DD-PBE0 on HSE06 geometries predicts that a manganese substitutional on gallium (Mn_Ga) in alpha-GaN (charge +1, spin 3/2, about Cs symmetry, nucleus: Ga with 4 N at 1.93 to 2.02 Å, 3.18 Å from the atom with the most spin) has a ⁶⁹Ga quadrupole coupling constant of 22.3 MHz and a net unpaired spin inside the atomic Voronoi polyhedron of 0.006 electrons. rev-vdW-DF2 predicts that the dissociation of Si3H8* into SiH3SiH2* and SiH3* on the Si-terminated NiSi2(111) slab precovered by CO at 7.8 per nm² (1.15 nm² cell) (remark: this method missed its lab check on clean surfaces' barriers; the layer has a lower arrangement that the search missed; counts from the reactant's rearranged layer; the top may be too high, as its layer is in a higher form than the reactant's; the layer is metastable; only an estimate, as no saddle converged) has a transition-state energy relative to the gas-phase reactant of 0.96 eV and a coverage-induced shift of the transition-state energy from its clean-surface value, both relative to the gas phase of 0.65 eV. hybrid DFT (HSE06) predicts that a germanium substitutional on silicon adjacent to a boron substitutional on silicon (Ge_Si–B_Si) in alpha-quartz SiO2 in P3221 (net spin 1 μB at charge 0 and 0 μB at charge -1) (remark: such values missed their lab check) has a FWHM at 0 K of the luminescence from electron capture by a centre of charge 0 of 0.61 eV and a FWHM at 0 K of the luminescence from hole capture by a centre of charge -1 of 0.49 eV. DFT (r2SCAN) predicts that an unsupported nanowire of diameter 1.28 nm with its axis along [100], made of TiAl in P4/mmm (indices of the four-atom cell, 32 atoms per repeat, as Al16Ti16) (remark: magnetic here, unlike the bulk, perhaps spuriously) has a maximum atomic magnetic moment of 1.43 Bohr magnetons, a min. on-site moment μ_min (negative if antiparallel to μ_max) of -1.27 Bohr magnetons and a summed site magnetic moments Σm_i per 32-atom cell of 1.01 Bohr magnetons. r2SCAN+rVV10 gives the band of the Si-N stretch of NH2 bonded to Si (3 modes per cell) at the reacting site before the step N-H* + SiPh(OMe)3 → N-SiPh(OMe)2* + MeOH on β-phase Si3N4 (0001) surface with areal densities of 6.0 NH2/nm² and 6.0 NH/nm² (1.5 nm² cell) (remark: not checked against measurements) an infrared band strength per cell for out-of-plane polarisation of 71 km/mol. rev-vdW-DF2 predicts that SiFI2/Ti5Si3(0001) with mixed Si/Ti termination (remark: the program warned about an electronic state) has a q_Bader(ads) of -0.87 e, a work function change upon adsorption at one adsorbate per 1.44 nm² of 0.01 eV and a wavenumber of the stiffest harmonic adsorbate mode of 675 cm⁻¹. RPBE gives an isolated Ag adatom at a close-packed step edge of Ni(100) (remark: the same calculation in r2SCAN+rVV10 missed its lab check on metal adatoms) an adsorption energy at the base of the step, with respect to an isolated atom (negative means binding) of -2.375 eV. PBE0-D3(BJ)//ωB97X-D3(BJ) gives gas-phase CH3OH activation by Ru(CH2CHCHCH2)(CO)2 through oxidative addition to yield RuH(CH2CHCHCH2)(CH3O)(CO)2 (remark: the same calculation in ωB97M-V missed its lab check on transition metals' reaction enthalpies; a species has a lower, rearranged form) a ΔH_rxn at 298 K of 13.4 kJ mol⁻¹.